Simulation summary

Compound & Space group & Case & Theory & Remark & Result \\
\hline
CoFeB & Ima2 & - & AM05 & - & density of states N(E) averaged over approximately E$_F$ ± 0.2 eV 0.762 states/eV per atom; spin polarization around the Fermi energy -27.57 %; maximum local spin moment 1.935 μB \\
Ag$_2$PdSn & Pm, no. 6 & -1.5% isotropic strain within the (100) plane & LAK & - & density of states N(E) averaged over approximately E$_F$ ± 0.2 eV 0.323 states/eV per atom \\
N$_4$Nb$_2$TaZr & R$\bar{3}$m, no. 166 & at p = 12 GPa & GGA-PBEsol & - & density of states N(E) averaged over approximately E$_F$ ± 0.2 eV 0.373 states/eV per atom \\
CdHgO2 & P4/mmm & - & rSCAN & - & density of states N(E) averaged over approximately E$_F$ ± 0.2 eV 0.135 states/eV per atom \\
Al$_2$B$_2$N$_3$Sb & Amm2, no. 38 & - & rSCAN & - & density of states N(E) averaged over approximately E$_F$ ± 0.2 eV 0.178 states/eV per atom \\
As$_4$ScSn$_3$ & Pm$\bar{3}$m, no. 221 & - & WC & - & density of states N(E) averaged over approximately E$_F$ ± 0.2 eV 0.262 states/eV per atom \\
Mo$_3$Ta & P4/mmm, no. 123 & - & PW91 & - & density of states N(E) averaged over approximately E$_F$ ± 0.2 eV 0.498 states/eV per atom \\
ZnSiAs2 & P3m1 & - & GGA-PBE & - & density of states N(E) averaged over approximately E$_F$ ± 0.2 eV 0.217 states/eV per atom; mean Fermi velocity ⟨v$_F$⟩ 3.466 10⁵ m/s \\
Sn7Ge & P-43m & - & r²SCAN & - & density of states N(E) averaged over approximately E$_F$ ± 0.2 eV 0.042 states/eV per atom; G$_{Hill}$ 26.74 GPa; isotropic Young's modulus in the Voigt–Reuss–Hill (VRH) scheme 67.15 GPa; elastic constant C$_{11}$ 71.27 GPa; elastic constant C$_{12}$ 33.03 GPa; elastic constant C$_{44}$ 33.48 GPa \\
ordered Sn$_{0.5}$Si$_{1.5}$GeC & Amm2, no. 38 & at p = 6 GPa & GGA-PBEsol & - & density of states N(E) averaged over approximately E$_F$ ± 0.2 eV 0.203 states/eV per atom \\
CV$_2$ & P$\bar{3}$m1, no. 164 & - & GGA-PBE & - & density of states N(E) averaged over approximately E$_F$ ± 0.2 eV 0.535 states/eV per atom; mean Fermi velocity ⟨v$_F$⟩ 2.110 10⁵ m/s \\
gamma-CuTi & - & at p = 16 GPa & LDA & - & density of states N(E) averaged over approximately E$_F$ ± 0.2 eV 0.549 states/eV per atom; mean Fermi velocity ⟨v$_F$⟩ 4.196 10⁵ m/s \\
Al$_6$Ni & R$\bar{3}$m, no. 166 & - & GGA-PBEsol & - & density of states N(E) averaged over approximately E$_F$ ± 0.2 eV 0.398 states/eV per atom \\
CaCuO2 & P4/mmm & - & PBEsol+D3(BJ) & - & density of states N(E) averaged over approximately E$_F$ ± 0.2 eV 0.172 states/eV per atom; mean Fermi velocity ⟨v$_F$⟩ 6.757 10⁵ m/s \\
ordered Cd$_{0.75}$Hg$_{0.25}$Se & R$\bar{3}$m, no. 166 & - & GGA-PBEsol & - & density of states N(E) averaged over approximately E$_F$ ± 0.2 eV 0.392 states/eV per atom \\
aluminum diboride (AlB$_2$) & P6/mmm, no. 191 & -4.5% isotropic strain within the (0001) plane & GGA-PBE & - & density of states N(E) averaged over approximately E$_F$ ± 0.2 eV 0.127 states/eV per atom; strain-induced change in total energy 77.40 meV/atom; mean in-plane stress σ$_∥$ (positive = tensile) -33.92 GPa \\
C15 MgZn2 & Fd-3m & - & RPBE+D3 & - & density of states N(E) averaged over approximately E$_F$ ± 0.2 eV 0.233 states/eV per atom \\
Ag$_2$Li$_3$ & P4/mmm, no. 123 & - & GGA-PBE & - & density of states N(E) averaged over approximately E$_F$ ± 0.2 eV 0.321 states/eV per atom \\
HfSi$_4$W & Amm2, no. 38 & - & PW91 & - & density of states N(E) averaged over approximately E$_F$ ± 0.2 eV 0.456 states/eV per atom \\
FeTi & Pm$\bar{3}$m, no. 221 & - & GGA-PBE & doubtful & density of states N(E) averaged over approximately E$_F$ ± 0.2 eV 0.279 states/eV per atom \\
AgMn$_2$NiSb$_2$ & R3m, no. 160 & - & GGA-PBEsol & - & density of states N(E) averaged over approximately E$_F$ ± 0.2 eV 0.307 states/eV per atom; spin polarization around the Fermi energy 17.89 %; maximum local spin moment 3.867 μB \\
HgSr & Pm$\bar{3}$m, no. 221 & - & r²SCAN & - & density of states N(E) averaged over approximately E$_F$ ± 0.2 eV 0.644 states/eV per atom; mean Fermi velocity ⟨v$_F$⟩ 6.650 10⁵ m/s \\
HfSe$_6$TaV & P3m1, no. 156 & - & optB88-vdW & - & density of states N(E) averaged over approximately E$_F$ ± 0.2 eV 0.454 states/eV per atom; spin polarization around the Fermi energy 37.67 %; maximum local spin moment 1.255 μB \\
CaCuP & P6$_3$/mmc, no. 194 & under uniaxial strain of -1.5% in the [0001] direction & rev-vdW-DF2 & - & density of states N(E) averaged over approximately E$_F$ ± 0.2 eV 0.142 states/eV per atom \\
distrontium iridium tetroxide (Sr$_2$IrO$_4$) & I4/mmm, no. 139 & - & LDA & - & density of states N(E) averaged over approximately E$_F$ ± 0.2 eV 0.552 states/eV per atom \\
ordered Pt$_2$Ge$_{1.5}$Si$_{1.5}$ & P$\bar{6}$m2, no. 187 & - & GGA-PBEsol & - & density of states N(E) averaged over approximately E$_F$ ± 0.2 eV 0.343 states/eV per atom \\
Al$_2$C$_3$Zr$_5$ & R$\bar{3}$m, no. 166 & under uniaxial strain of -3% in the [11$\bar{2}$0] direction & r²SCAN & - & density of states N(E) averaged over approximately E$_F$ ± 0.2 eV 0.286 states/eV per atom; strain-induced change in total energy 13.83 meV/atom; tension-positive uniaxial stress -8.945 GPa \\
L12 Pt$_3$Zn & - & - & GGA-PBEsol & - & density of states N(E) averaged over approximately E$_F$ ± 0.2 eV 0.913 states/eV per atom; mean Fermi velocity ⟨v$_F$⟩ 4.014 10⁵ m/s \\
AgCu$_2$LiTe$_2$ & P$\bar{3}$m1, no. 164 & - & GGA-PBEsol & - & density of states N(E) averaged over approximately E$_F$ ± 0.2 eV 0.103 states/eV per atom \\
CuIr$_2$Ni & P$\bar{6}$m2, no. 187 & - & LDA (VWN) & - & density of states N(E) averaged over approximately E$_F$ ± 0.2 eV 1.689 states/eV per atom; mean Fermi velocity ⟨v$_F$⟩ 2.115 10⁵ m/s; maximum local spin moment 0.000 μB \\
TaNb2CN2 & P-6m2 & - & GGA-PBE & - & density of states N(E) averaged over approximately E$_F$ ± 0.2 eV 0.410 states/eV per atom \\
cubic magnesium stannide & - & - & GGA-PBE & doubtful & density of states N(E) averaged over approximately E$_F$ ± 0.2 eV 0.079 states/eV per atom \\